Calculated properties

In6AsP2Sb3 (space group C2/m, #12) by PBEsol+D3(BJ) => N(E) within ~0.4 eV of E_F 0.483 states/eV per atom
Cs2MnF2Cl4 (space group I4/mmm, #139) by r2SCAN+rVV10 => average electron effective mass 1.06 m_e
FeSi2 (iron silicide) (space group I4/mcm, #140) by DFT-PBEsol (remark: not the ground state) => net magnetic moment μ 0.29 μB per atom
HgZn3Se3Te (space group P3m1) by HISS => calculated E_gap 0.65 eV
HgCd4SeTe4 (space group R3m, #160), +1.5% biaxial strain in the (0001) plane, other dimensions held by Stillinger-Weber (force field) => energy difference ΔE with respect to the unstrained lattice 4.759 meV/atom, average in-plane stress (tensile positive) 1.511 GPa
SnGe4Si (space group Imm2, #44) by DFT-HSE06 => calculated direct band gap 0.524 eV
MgCd4S3Te2 (space group R3m, #160) by DFT-r2SCAN (remark: without LO-TO splitting) => highest optical phonon frequency at Γ 298 cm⁻¹
In2GaAlN4 (space group R3m) by r2SCAN+SOC => formation energy from the elements -0.51 eV/atom
CdGaSbTe (space group R3m) by r2SCAN+D3(BJ)-ATM => average volume per atom 31.4 Å^3/atom
Lu2Ir3Ga (space group R-3m) by SCAN+rVV10 => N(E) within ~0.2 eV of E_F 0.572 states/eV per atom
L12 TiPd3, +1.5% biaxial strain in the (111) plane, other dimensions held by DFT-HSE06 => calculated E_gap 0.00 eV
KNa2TlBrCl3 (space group Pm, #6), -1.5% biaxial strain in the (001) plane by DFT-PBEsol => energy difference ΔE with respect to the unstrained lattice 1.123 meV/atom, average in-plane stress (tensile positive) -0.445 GPa
TiRh2 (space group P2/m) by DFT-PBEsol => average volume per atom 14.0 Å^3/atom
Ta3AlC2 MAX phase by WC => N(E) within ~0.4 eV of E_F 0.195 states/eV per atom
Pb3S2Se (space group P4/mmm, #123) by WC (remark: doubtful: it includes the strain energy of another functional's geometry) => formation energy from the elements -0.54 eV/atom
GaAlB2N4 (space group Amm2, #38) by OFR2 => average volume per atom 8.3 Å^3/atom